Simulation summary

formula & case & method & remark & result \\
\hline
vacuum-separated ZrO$_{2}$ (112) slab containing 8 cation planes and constructed from the tetragonal structure (space group P42/nmc) & Miller indices referred to a 3.6 × 3.6 × 5.2 Å cell, 2 H$_{2}$O adsorbed per 37 Å² surface cell on each side & r2SCAN+rVV10 & not checked against measurements; it may have no barrier to the lower form; sensitive to the arrangement of H; only metastable; the k-mesh can miss a band edge & mean electron affinity χ of the two faces, referenced to the bulk conduction band minimum 2.40 eV \\
a free-standing (001) film of 6 cation layers cut from tetragonal (P42/nmc) Hf0.5Zr0.5O2 & indexed on a 3.6 × 3.6 × 5.2 Å cell, Hf and Zr in alternate planes, bare & HSE06 on r2SCAN+rVV10 geometries & not checked against measurements; the k-mesh can miss a band edge & mean electron affinity χ of the two faces, referenced to the bulk conduction band minimum 3.00 eV \\
a free-standing (210) film of 5 cation layers cut from antipolar orthorhombic (Pbca) HfO2 & indexed on a 10.0 × 5.2 × 5.0 Å cell, bare & one-shot HSE06 on r2SCAN+rVV10 orbitals and geometries & not checked against measurements; the k-mesh can miss a band edge & bulk-based electron affinity of the surface with the higher vacuum level 1.07 eV; electron affinity measured from the bulk E$_{C}$ to the lower of the two surface vacuum levels 0.98 eV \\